- SrMgF4 (space group Cmc21), Li substituting for Mg, 1 in 4: DFT-PBE substitution energy 5.31 eV
- Si7Ge (space group P-43m), neutral Si vacancy (next to 4 Si), 32-atom cell, Ge-rich: DFT-r2SCAN formation energy 3.88 eV
- AuCd (space group P-6m2), (11-20) surface, 6.1 Å film: DFT-PBEsol mean distance to the nearest neighbour 2.689 Å, distance between the film's outermost nuclei 4.694 Å, shortest distance between two atoms 2.603 Å
- sodium copper selenide (NaCuSe) (space group #67), neutral Se vacancy, (110)-oriented, in-plane biaxial strain of +0.8%, supercell size 24 atoms: DFT-PBE mean outward shift of the defect site's first shell of neighbours -0.286 Å, largest shift of a host atom 1.202 Å
- HfZr$_3$S$_2$Se$_4$Te$_2$, two-dimensional structure: optB88-vdW electron affinity 5.13 eV
- L12 HfRh$_3$, Ti dopant on a Hf site, 1/8 substitution: r2SCAN+SOC density of states within about 0.4 eV of the Fermi level 0.850 states/eV per atom
- InZrCN (space group P4/mmm): DFT-PBE formation energy -0.12 eV/atom
- Co3S4 (space group Fd-3m), Al substituting for Co (4-fold site), 16.7% Al: DFT (LDA) density of states within about 0.4 eV of the Fermi level 0.648 states/eV per atom, spin polarisation near the Fermi level -10.86 %, net spin moment of the cell 0.923 μB, largest spin moment on one atom 0.523 μB